{"formula": "gas-phase ligand-exchange reaction GeH(CH2CH3)3 + Zn(C2H5)2 → Ge(CH2CH3)4 + ZnH(C2H5)", "xc": "r2SCAN-D4//ωB97X-D3(BJ)", "remark": "not checked against measurements", "reaction enthalpy at 298 K [kJ/mol]": -14.2}
{"formula": "hydroxylated monoclinic HfO2(001), with 7.6 bridging OH per nm²", "case": "reaction O-TaCl4* + H2O → O-TaCl3(OH)* + HCl (co-reactant's ligand exchange; following O-H* + TaCl5 → O-TaCl4* + HCl; the grafted Ta is bonded to two O of the surface), computational cell spanning 1.06 nm^2", "xc": "HSE06-D3(BJ)//r2SCAN+rVV10", "remark": "not checked against measurements; other bonds change too", "reaction energy (from the separated reactants to the separated products) [eV]": 0.32}
{"formula": "phosphorus diffusion along the Σ5 (210)[001] symmetric tilt grain boundary in fcc iridium", "xc": "DFT-r2SCAN", "remark": "this method missed its lab check", "energy of the substitutional P above the most stable state of P there [eV]": 0.00, "energy of the pair of substitutional P and a vacancy on Ir sites above the most stable state of P there [eV]": 0.85, "energy of the P interstitial or interstitialcy above the most stable state of P there [eV]": 0.16}
{"formula": "hexagonal lanthanum oxide", "case": "lanthanum-site iron (Fe_La), net magnetization 6 μB (q = +1), 5 μB (q = 0)", "xc": "DFT-HSE06", "mass-weighted displacement ΔQ between the charge states (+1/0) [amu^½ Å]": 3.60, "largest displacement of an atom between the charge states (+1/0) [Å]": 0.24}
{"formula": "tungsten diffusion along the (11-21)[1-100] symmetric tilt grain boundary in hexagonal close-packed ruthenium", "xc": "DFT-r2SCAN", "remark": "this method missed its lab check", "migration barrier of the pair of substitutional W and a vacancy on Ru sites (along [1-100]) [eV]": 1.53, "migration barrier of the pair of substitutional W and a vacancy on Ru sites (along [11-2-6]) [eV]": 1.53}
{"formula": "inward diffusion of N at the Al-terminated θ-CuAl2(001) surface", "case": "the most weakly bound atom of an adsorbed layer of 5.5 N atoms/nm² (4 per cell), with the others left on the surface, from its most stable site up to 2.15 Å deep to that 2.15 to 5 Å deep", "xc": "rev-vdW-DF2", "remark": "not checked against measurements; a whole plane shifted sideways, so it may depend on the slab's size", "overall barrier (without zero-point energy) [eV]": 0.94, "zero-point correction to the barrier [eV]": -0.03, "rate prefactor (300 °C) [s⁻¹]": 8.1e+12}
{"formula": "oxidation of the Si–H bond in SiH2(OH)-H by peracetic acid in aqueous solution", "case": "stepwise oxidation mechanism, 3 additional explicit waters, etchant concentration 1 mol/L", "xc": "DLPNO-CCSD(T)/CBS//B3LYP-D4 plus ωB97M-V/SMD solvation", "remark": "this method missed its lab check", "Gibbs energy of the reactant complex relative to the separated reactants (25 °C) [kJ/mol]": 18.7, "Gibbs energy of the first transition state relative to the separated reactants (Si-O forms and 2 H transfers, 25 °C) [kJ/mol]": 77.1, "Gibbs energy of the first intermediate relative to the separated reactants (adduct, 25 °C) [kJ/mol]": 78.4, "Gibbs energy of the second intermediate relative to the separated reactants (adduct, 25 °C) [kJ/mol]": 36.1, "Gibbs energy of the third transition state relative to the separated reactants (H-O forms, Si-H breaks, O-O breaks and 3 H transfers, 25 °C) [kJ/mol]": 93.0, "Gibbs energy of the product complex relative to the separated reactants (25 °C) [kJ/mol]": -436.0}
{"formula": "cobalt monosilicide", "sg": "#198", "case": "randomly distributed O interstitials, 3.1 for every 100 sites of the host lattice, starting from ferromagnetic order", "xc": "DFT-PBEsol", "density [g/cm³]": 6.70, "volume change from the perfect crystal with as many sites (uncertain by 0.5 points or more) [%]": 3.4}
{"formula": "H-free amorphous silicon oxycarbide (9% C) with one extra Mg atom", "case": "EF halfway between the valence and conduction band edges", "xc": "DD-PBE0 on r2SCAN geometries", "remark": "not checked against measurements; the glass is a bond-switching model; no lower charge was tried", "most stable charge state [e]": 2}
{"formula": "single rhodium adatom at the B-type step edge, with its triangular microfacet, on palladium (111)", "xc": "transition-state theory on PBEsol", "remark": "the same calculation in r2SCAN+rVV10 missed its lab check on barriers; the adatom is metastable, as it's lower once it enters or rearranges the surface", "rate per path of descending the step by a hop (25 °C) [s⁻¹]": 0.18, "rate per path of descending the step by a hop (100 °C) [s⁻¹]": 76, "rate per path of descending the step by a hop (250 °C) [s⁻¹]": 75000, "rate per path of descending the step by a hop (400 °C) [s⁻¹]": 3.4e+06}
{"formula": "MoCl2* → MoCl* + Cl* on the Si-terminated Mo5Si3(110) surface", "xc": "RPBE//rev-vdW-DF2", "remark": "the barrier may be too low, as DFT didn't follow the whole path", "activation barrier from the adsorbed reactant [eV]": 0.89}
{"formula": "F-adsorbed HfN(100) (θ = 29.4 F/nm², initially adsorbate-free surface)", "case": "in-plane supercell area: 0.81 nm2", "xc": "r2SCAN+rVV10", "remark": "a rebuilt layer, which a real surface needn't reach; from a provisional projection; the slab may be too thin", "mean ICOHP of the intact back bonds to N before the modification (lifted surface Hf bonded to 4 F of the added atoms) [eV]": -4.00, "mean ICOHP of the intact back bonds to N after the modification (lifted surface Hf bonded to 4 F of the added atoms) [eV]": -4.20}
{"formula": "disilicon dinitride oxide", "sg": "#36", "case": "defect pair of nitrogen-site carbon and silicon-site phosphorus (C_N–P_Si), ground-state configuration in each charge state", "xc": "DD-r2SCAN", "remark": "the supercell may bias an open shell's anisotropy; not checked against measurements", "lowest principal value of the elastic dipole (positive if it expands the crystal) (charge +1, Fermi level at the valence band top) [eV]": -6.4, "middle principal value of the elastic dipole (positive if it expands the crystal) (charge +1, Fermi level at the valence band top) [eV]": -0.8, "highest principal value of the elastic dipole (positive if it expands the crystal) (charge +1, Fermi level at the valence band top) [eV]": -0.6}
{"formula": "GaEt3 adsorbed on fluorinated β-Ga2O3(010), with 2.9 terminal F and 8.7 bridging F per nm²", "case": "molecularly adsorbed at 0.73 per nm²", "xc": "rev-vdW-DF2//r2SCAN+rVV10", "remark": "not checked against measurements; the surface is metastable, as it has a lower form; at best metastable, as a reacted form is lower in r2SCAN+rVV10", "adsorption energy (negative if bound) [eV]": -1.03}
{"formula": "Pt_4 cluster on the clean NiAl(110) surface", "case": "minimum-energy configuration found, non-reacted with the surface", "xc": "RPBE", "remark": "the same calculation in r2SCAN+rVV10 missed its lab check; a larger cell may hold a lower, longer shape", "binding energy per atom against isolated adatoms (positive if bound) [eV]": 0.13, "energy to detach one atom as an isolated adatom [eV]": 0.22, "energy per atom relative to the bulk metal [eV]": -0.03, "binding energy per atom against free atoms (positive if bound) [eV]": 4.86, "energy to split into adsorbed clusters of 2 and 2 atoms [eV]": 0.20}
{"formula": "non-crystalline In-Ga oxide of metal composition In:Ga = 1:2", "case": "In atom (neighbours O at 2.03, 2.06, 2.16, 2.22 and 2.25 Å; nearest metal Ga at 3.04 Å; 7.1 Å from the defect) at an O vacancy holding one H (charge 0; as H on metal; the missing O was bonded to 2 In and 2 Ga; nearest metals Ga at 1.7 Å, Ga at 2.3 Å, In at 2.4 Å, In at 2.6 Å and Ga at 3.6 Å)", "xc": "LAK on r2SCAN geometries", "remark": "a learned potential made the glass; it may ionize in a larger cell; this form is never the stable one in HSE06", "net s spin on the atom (in its PAW sphere) [electrons]": 0.004, "net p spin on the atom (in its PAW sphere) [electrons]": 0.002, "net d spin on the atom (in its PAW sphere) [electrons]": 0.002}
{"formula": "a bilayer of α-In2Se3-type Al2Se3 (fourfold side up) on α-In2Se3-type Al2Se3 (fourfold side down) in AbBcA AcBbA stacking", "case": "sites lettered from the bottom, anions in capitals", "xc": "HSE06-D3(BJ) on r2SCAN+rVV10 geometries", "remark": "not checked against measurements; sensitive to the layer spacing, which this method didn't relax", "energy relative to AbBcA BaCcB stacking [meV per unit cell]": 109.19}
{"formula": "amorphous phase of In-Ga-Zn-O with 1:2:1 cation stoichiometry", "case": "O atom (bonded to 1 In and 2 Ga; 2.55 Å from the defect) at an O vacancy with one H 3.3 Å away (charge -1; as H on metal; the missing O was bonded to 2 Ga and 1 Zn; the metals nearest to the vacant site are In at 1.5 Å, Ga at 1.8 Å, Zn at 2.1 Å, In at 3.2 Å and Ga at 3.3 Å)", "xc": "HSE06 on r2SCAN geometries", "remark": "such values missed their lab check; a learned potential made the glass; metals trap two of the electrons, and in HSE06 such forms are almost never as stable as charge +1", "quadrupole coupling C_Q of ¹⁷O [MHz]": 5.58}
{"formula": "single titanium adatom at the B-type step edge, with its triangular microfacet, on platinum (111)", "xc": "DFT-PBEsol", "remark": "the same calculation in r2SCAN+rVV10 missed its lab check on metal adatoms; the adatom is metastable, as it's lower once it enters or rearranges the surface", "adsorption energy at the step's foot, from the free atom (negative if bound) [eV]": -8.109}
{"formula": "low-cristobalite SiO2(101) (single-silanol coverage: 4.9 nm⁻²)", "case": "band of the C-C stretch of CH bonded to two C and Hf (mixed with the bend of CH bonded to two C and Hf; C-C stretch of CH3 bonded to C; the higher in wavenumber of 2 such; one mode per cell) at the reacting site after the step O-H* + Hf(MeCp)2Me(OMe) → O-Hf(MeCp)Me(OMe)* + MeCpH, slab model with a cell area of 1.6 nm²", "xc": "r2SCAN+rVV10", "remark": "such values missed their lab check in r2SCAN+rVV10; the product may have lower forms", "harmonic wavenumber [cm-1]": 1522, "harmonic wavenumber with D in place of H [cm-1]": 1477}
{"formula": "gaseous RhMe(CO)4", "case": "name: tetracarbonyl(methyl)rhodium", "xc": "G0W0@ωB97X-D3(BJ)//ωB97X-D3(BJ)", "remark": "not checked against measurements", "binding energy of occupied level 7 (counted from the highest, with levels of like energy grouped) [eV]": 16.1, "binding energy of occupied level 8 (counted from the highest, with levels of like energy grouped) [eV]": 16.6, "binding energy of occupied level 9 (counted from the highest, with levels of like energy grouped) [eV]": 19.1, "binding energy of occupied level 10 (counted from the highest, with levels of like energy grouped) [eV]": 19.6, "binding energy of occupied level 11 (counted from the highest, with levels of like energy grouped) [eV]": 21.9, "binding energy of occupied level 12 (counted from the highest, with levels of like energy grouped) [eV]": 35.2}
{"formula": "titanium carbide", "sg": "#225", "case": "vacancy-mediated iron diffusion, substitutional on the C site, paired with V_C", "xc": "RPBE on r2SCAN geometries", "magnetic moment of Fe (at the transition state) [μB]": 0}
{"formula": "amorphous phase of In-Ga-Zn-O with 3:1:2 cation stoichiometry", "case": "O atom (bonded to 2 In and 2 Zn; 2.83 Å from the defect) at two interstitial H from a split H2 (charge 0; as one H on metal and a hydroxyl; the metals nearest to either H are Zn at 1.6 Å, Zn at 1.9 Å, Ga at 2.3 Å, Zn at 2.5 Å and In at 2.7 Å)", "xc": "DFT-r2SCAN", "remark": "such values missed their lab check; a learned potential made the glass; includes a lasting rearrangement of the glass; the sign means little, as η is near 1", "quadrupole coupling C_Q of ¹⁷O [MHz]": -1.14, "field-gradient asymmetry η": 0.91}
{"formula": "bare W(110)", "case": "Cl atom (bonded to Al, and to W of the surface) of intact adsorbed AlMe2Cl, coverage 0.88 per nm²", "xc": "r2SCAN on r2SCAN+rVV10 geometries", "remark": "at best metastable, as a reacted form is lower", "Bader charge of Cl (ground state) [e]": -0.75, "Bader charge of Cl (with the core hole, counting its charge) [e]": -0.13, "adsorbate's gain of Bader electrons with the core hole (which overstates the charge transfer)": 0.65}